Simulation summary

Neutral Sc on the In site (site 1 of 2) in rhombohedral NaScIn₂Cl₆ (space group R3) (30-atom cell) was studied in r2SCAN, where its mean outward displacement of first-shell atoms from the defect site equals -0.472 Å and its largest displacement of a host atom equals 0.941 Å.
Hf incorporated on the Cu sublattice in cubic copper(I) tetracyanoborate (space group P-43m) (1 in 4) was studied in HSE06 (remark: doubtful: it includes the strain energy of another functional's geometry), where its energy of substitution equals 1.10 eV.
Within r2SCAN, the (110) face of tetragonal FeCoPdNi (space group P4mm) (5.4 Å film) is found to have a D(E) averaged from about 0.2 eV below to about 0.2 eV above E_F of 0.757 states/eV per atom, a spin polarization near the Fermi level of -62.55 % and a largest atomic spin magnetic moment of 3.256 Bohr magnetons.
Within HSE06, pilsenite (Bi₄Te₃) is found to have a calculated energy separation between the highest filled and lowest empty states of 0.000 eV.
Within PET-OMAD-S (machine-learned potential), Au4Si (space group C2221) (remark: doubtful: it relaxed to a cell whose proportions differ from the given one's by over 8%) is found to have a volume per atom of 17.4 A^3/atom.
Within HSE06, Br substituting for S in chalcopyrite CuInS2 (space group I-42d) (1 in 16) (remark: doubtful: it includes the strain energy of another functional's geometry) is found to have an energy of substitution of 1.46 eV.
The (11-20) face of rhombohedral Mg₂Pb₃S₃Se₂ (space group R3m) (6.0 Å film) was studied in PBEsol, where its IP equals 4.57 eV.
Cd incorporated on the Si sublattice (site 2 of 2) in beta-iron disilicide (6.25% Cd) was studied in WC (remark: doubtful: the moment doesn't fit the electron count, so bands are partly filled on this k-mesh), where its total spin moment per cell equals 1.835 Bohr magnetons and its largest atomic spin magnetic moment equals 0.754 Bohr magnetons.